DFT results

Compound  System  Functional  Remark  Result
bond scission in adsorbed SiI3OC(CH3)(CHC(CH3)(O)) yielding the adsorbates SiI2OC(CH3)(CHC(CH3)(O)) and I on the Si-terminated (011) facet of PtSi (cell edges b < a < c)  -  harmonic transition-state theory on rev-vdW-DF2  this method missed its lab check on barriers; the barrier may be too low, as DFT didn't follow the whole path  log10 of the backward rate constant in s⁻¹ (300 °C, per site at unit coverages) -1.1; log10 of the reaction probability per collision from the gas (300 °C) 0.0
AlH3 + CuCl → AlH3Cl + Cu reaction with all species adsorbed on Al-terminated θ-CuAl2(001)  -  harmonic transition-state theory on r²SCAN+rVV10//rev-vdW-DF2  the same calculation in rev-vdW-DF2 missed its lab check on barriers; the surface itself rearranges; the saddle is only one stage's, and another may be higher; DFT didn't follow the whole path  log10 of the backward rate constant in s⁻¹ (300 °C, per site at unit coverages) 8.0
reaction WOCl4* + SiH3* → WOCl3* + SiH3Cl* on the Si-terminated tetragonal WSi2(112) surface  -  harmonic transition-state theory on r²SCAN+rVV10//rev-vdW-DF2  the same calculation in rev-vdW-DF2 missed its lab check on barriers; the surface itself rearranges; further bonds break past the saddle  log10 of the backward rate constant in s⁻¹ (300 °C, per site at unit coverages) 2.0
reaction of adsorbed N2H4 with adsorbed F to give adsorbed NH2NH and adsorbed HF on Mo(110) pre-covered with 10.7 F atoms per nm²  cell cross-section 1.12 nm^2  harmonic transition-state theory on r²SCAN+rVV10//rev-vdW-DF2  the same calculation in rev-vdW-DF2 missed its lab check on clean surfaces' barriers; an adsorbed state may be short-lived; the layer has a lower arrangement that the search missed; the layer rearranges into a higher form than its reference, and a lower one may exist  log10 of the backward rate constant in s⁻¹ (300 °C, per site at unit coverages) 6.4
the reaction SiF3N(CH3)2* → N(CH3)2* + SiF3* on Si-terminated NbSi2(10-12)  -  harmonic transition-state theory on RPBE//rev-vdW-DF2  DFT didn't follow the whole path  log10 of the backward rate constant in s⁻¹ (300 °C, per site at unit coverages) 0.6; log10 of the reaction probability per collision from the gas (300 °C) -16.1
SiH4* decomposition to SiH3* and H* on the (0001) face of ruthenium carrying 2.5 acetylacetonate groups per square nanometer  1.59 nm² cell, acac: acetylacetonate  harmonic transition-state theory on optB88-vdW//rev-vdW-DF2  the same calculation in rev-vdW-DF2 missed its lab check on clean surfaces' barriers; may be too fast, as any rise to the separated fragments isn't counted  log10 of the backward rate constant in s⁻¹ (300 °C, per site at unit coverages) 8.7
Si3H8* dissociation to SiH3SiHSiH3* + H* over Si-precovered, Si-terminated tetragonal MoSi2(112) (16.9 adatoms/nm²)  cell cross-section 1.24 nm^2  harmonic transition-state theory on RPBE//rev-vdW-DF2  the surface itself rearranges; the layer rearranges into a lower form than its reference; the layer has a lower arrangement that the search missed; counts from the reactant's rearranged layer  log10 of the backward rate constant in s⁻¹ (300 °C, per site at unit coverages) -3.0
the reaction Ti(CH3)Cl3* + H* → Ti(CH3)Cl2* + HCl* on Si-terminated C54-TiSi2(111)  -  harmonic transition-state theory on optB88-vdW//rev-vdW-DF2  the same calculation in rev-vdW-DF2 missed its lab check on barriers; a pose that displaces a surface atom is lower  log10 of the backward rate constant in s⁻¹ (300 °C, per site at unit coverages) 10.7
reaction Ni(acac)* → Ni* + acac* on Al/Ni-terminated NiAl(110) precovered with 12.8 Al per nm²  0.94 nm² cell, acac: acetylacetonate  harmonic transition-state theory on rev-vdW-DF2  this method missed its lab check on clean surfaces' barriers; the surface itself rearranges  log10 of the backward rate constant in s⁻¹ (300 °C, per site at unit coverages) 4.0
reaction RhO(Cp)* → RhO* + (Cp)* on Rh(211)  -  harmonic transition-state theory on optB88-vdW//rev-vdW-DF2  the same calculation in rev-vdW-DF2 missed its lab check on barriers; the saddle has no imaginary mode on a rigid slab  log10 of the backward rate constant in s⁻¹ (300 °C, per site at unit coverages) 10.2
surface reaction Ni(CO)4(ads) → Ni(CO)3(ads) + CO(ads) on Ni/Si-terminated NiSi(111) with preadsorbed Si at a coverage of 5.2 nm⁻²  cell cross-section 1.16 nm^2  harmonic transition-state theory on optB88-vdW//rev-vdW-DF2  the same calculation in rev-vdW-DF2 missed its lab check on clean surfaces' barriers; the barrier may be far too high, as the top wasn't joined to the reactant; no saddle, as the path falls straight to the products  log10 of the backward rate constant in s⁻¹ (300 °C, per site at unit coverages) 2.3; log10 of the reaction probability per collision from the gas (300 °C) -2.6
splitting of Ta(CH3)2Cl* into Ta(CH3)Cl* and CH3* on the TaSi2(10-12) surface with silicon as the outermost layer  -  harmonic transition-state theory on RPBE//rev-vdW-DF2  -  log10 of the backward rate constant in s⁻¹ (300 °C, per site at unit coverages) 3.1
the reaction SiH3OC(CH3)(CHC(CH3)(O))* → acac* + SiH3* on Cu(111)  acac: acetylacetonate  harmonic transition-state theory on r²SCAN+rVV10//rev-vdW-DF2  the same calculation in rev-vdW-DF2 missed its lab check on barriers; it probably has a faster way to split  log10 of the backward rate constant in s⁻¹ (300 °C, per site at unit coverages) 6.8; log10 of the reaction probability per collision from the gas (300 °C) 0.0
the reaction AlH3Cl* + TaCl4* → TaHCl4* + AlH2Cl* on Al-terminated Al3Ta(110)  -  harmonic transition-state theory on rev-vdW-DF2  this method missed its lab check on barriers; a lower path, on which other bonds change too, may exist  log10 of the backward rate constant in s⁻¹ (300 °C, per site at unit coverages) 6.8